Simulation summary

formula & system & theory & electron work function [eV] \\
\hline
HfTiSi2 & (100) film, about 7 Å thick (on the ordered crystal's own axes), with Ta for the outermost Ti & DFT (PBEsol) & 4.01 \\